At the DD-PBE0 on HSE06 geometries level, the (F_O–La_Hf) defect complex in ferroelectric orthorhombic HfO2 (charge +1, spin 1/2, on the O site with 3 Hf at a mean 2.10 Å, about C1 symmetry, nucleus: Hf with 7 O at 2.03 to 2.26 Å, 4.01 Å from the atom with the most spin) (remark: a lower, rearranged state exists; the electron may be partly the host's own; the isotropic part lacks core polarization) shows an isotropic ¹⁷⁷Hf hyperfine coupling a of 13.7 MHz and an axial ¹⁷⁷Hf hyperfine coupling b (A∥ = a + 2b) of 5.10 MHz.
At the r2SCAN level, Ta_i in monoclinic ZrO2 (#14) shows a distance from the Ta atom to its nearest neighbour, O (charge -1) of 2.07 Å.
According to ωB97X-D3(BJ), the gas-phase protolysis SiH(N(CH3)2)3 + HI → SiI(N(CH3)2)3 + H2 has a Si-H distance (reacting bond in the first reactant) of 1.49 Å, a Si-H Mayer bond order (reacting bond in the first reactant) of 0.97, a Hirshfeld charge on the Si in the first reactant of 0.41 e, a H-I distance (reacting bond in the second reactant) of 1.61 Å and a H-I Mayer bond order (reacting bond in the second reactant) of 0.99.
According to rev-vdW-DF2, the reaction Ir(hfac)(CO)2* → Ir(hfac)(CO)* + CO* on Ir(111) precovered with 15.5 Zn per nm² (1.61 nm² cell, hfac: hexafluoroacetylacetonate) has a Ir-C distance in the transition state (breaking bond) of 2.87 Å, a magnitude of the transition state's imaginary frequency (rigid slab) of 85 cm-1, a net Bader charge on the adsorbate in the transition state of -1.75 e and a zero-point correction to the forward barrier of -0.05 eV.
At the transition-state theory with Eckart tunneling on PW6B95-D3(BJ)//ωB97X-D3(BJ) level, Ga(CH3)2Cl + HCl → Ga(CH3)Cl2 + CH4 (gas-phase protonolysis) (remark: the same calculation in ωB97M-V missed its lab check on rates) shows a log10 of the rate constant in cm³ molecule⁻¹ s⁻¹ (100 °C, high-pressure limit) of -18.6, a log10 of the rate constant in cm³ molecule⁻¹ s⁻¹ (200 °C, high-pressure limit) of -17.4, a log10 of the rate constant in cm³ molecule⁻¹ s⁻¹ (300 °C, high-pressure limit) of -16.6 and a log10 of the rate constant in cm³ molecule⁻¹ s⁻¹ (400 °C, high-pressure limit) of -16.0.
According to HSE06, a regular Si-Si bond with added H and OH near the interface of Si4O5N2 on Si(001) (0.1 Å into the amorphous Si4O5N2 from interface 2) (remark: one site in one model; a lower state of another sort isn't counted; a lower structure may be missing; its depth differs with its charge; not checked against measurements) has a passivation reaction energy (negative if exothermic) exchanging atoms with H2 molecules and O2 molecules (Fermi level at mid-gap of Si) of -2.73 eV and a passivation reaction energy (negative if exothermic) from H2O (Fermi level at mid-gap of Si) of -0.11 eV.
At the PBEsol ΔSCF on HSE06 geometries level, an O atom (bonded to 2 Al at 1.77 to 1.78 Å and 1 Ga at 1.83 Å; 2.4 Å from the defect's centre; 0.2 Å into the amorphous Al2O3 from the interface) at an O vacancy (charge 0; 1.9 Å into the amorphous Al2O3 from the interface) in a stack of amorphous Al2O3 on amorphous InGa3Zn2O8 (remark: atoms' shifts narrowly missed their lab check; one small model of the interface) shows a core-level O 1s binding-energy shift (relative to the same atom without the defect) of 0.25 eV, an initial-state part of the O 1s shift (relative to the same atom without the defect) of 0.38 eV and a final-state (screening) part of the O 1s shift (relative to the same atom without the defect) of -0.13 eV.
At the r2SCAN level, the (P_Ge–Sb_Si) defect complex in zincblende SiGe (an ordered alloy, charge 0, C3v symmetry, local vibrational mode: the only one, 2-fold degenerate) shows a harmonic wavenumber of 477 cm-1 and a harmonic wavenumber (64-site cell, one k-point) of 463 cm-1.